[r2SCAN] Yb3AgO6 (P-1): sizes of spin moments (with spin-orbit coupling, Yb) = 0.85 μB
[r2SCAN] SrCaGe2N4 (I-4): gap slope with pressure = 37.0 meV/GPa, theoretical gap slope with log volume = -4.14 eV, theoretical least direct gap slope with log volume = -4.14 eV, hydrostatic bulk modulus = 112 GPa
[r2SCAN] YV2Al20 (Fd-3m): mean Bader basin volume (Y) = 15.7 Å³, mean Bader basin volume (V) = 15.0 Å³, mean Bader basin volume (Al) = 16.4 Å³
[r2SCAN] NaCl-type manganese mononitride: colour CIELAB (L*) = 78, colour CIELAB (a*) = 7, colour CIELAB (b*) = 14, colour CIELAB (C*) = 16
[r2SCAN+rVV10 shifted to the HSE06 gap] K2Er2PaS6 (C2/m): refractive index at long wavelengths = 2.12, electronic permittivity = 4.50, refractive index at 589 nm = 2.41, birefringence at long wavelengths = 0.181, birefringence at 589 nm = 0.492, onset of direct absorption at 1 per μm = 2.00 eV
[r2SCAN] Ca2IrPd3Ga4 (P-4m2): colour CIELAB (L*) = 86, colour CIELAB (a*) = -3, colour CIELAB (b*) = 7, colour CIELAB (C*) = 7
[r2SCAN] Sr2FeScAsO3 (P4/nmm): field gradient Vzz (As) = -1.75 ×10²¹ V/m², field gradient's asymmetry (As) = 0.64, quadrupole coupling size (As) = 13.2 MHz, highest NQR line (As) = 7.03 MHz
[r2SCAN] Y4PtIn3 (P4/mmm): states at the Fermi level = 0.52 per eV per atom
[r2SCAN] MnPtCu2 (P4/mmm): plasma frequency = 5.62 eV, rms Fermi velocity = 8.76 ×10⁵ m/s, resistivity times mean free path = 14.6 ×10⁻¹⁶ Ω m², lowest plasma frequency = 5.54 eV, highest plasma frequency = 5.66 eV, resistivity times mean free path along best axis = 13.6 ×10⁻¹⁶ Ω m²
[r2SCAN] NbPt5Cu (P4/mmm): formation energy = -0.43 eV per atom
[r2SCAN] Y2Ni3CuSn4 (P-4m2): mean Bader basin volume (Y) = 16.8 Å³, mean Bader basin volume (Ni) = 17.0 Å³, mean Bader basin volume (Cu) = 16.1 Å³, mean Bader basin volume (Sn) = 23.1 Å³
[r2SCAN] SrCaMg (I4mm): theoretical band gap = 0.00 eV
[r2SCAN] RuCuZnGa (Pmmm): colour CIELAB (L*) = 71, colour CIELAB (a*) = 5, colour CIELAB (b*) = 5, colour CIELAB (C*) = 7
[r2SCAN+rVV10] C17H20O3 (P-1): electron density of states mass = 9.5 m_e, effective density of conduction states at 300 K = 7.3e+20 per cm³, distance to the next conduction band = 0.02 eV, hole density of states mass = 23 m_e, effective density of valence states at 300 K = 2.8e+21 per cm³, distance to the next valence band = 0.00 eV
[r2SCAN] SrMg4Ni (Pmma): shear modulus = 20.0 GPa, Young's modulus = 50.8 GPa, Poisson ratio = 0.27, density = 2.81 g/cm³, hydrostatic bulk modulus = 36.2 GPa, universal anisotropy index = 1.0
[HSE06] Cu2ZnO4 (Fd-3m): theoretical least direct gap = 2.13 eV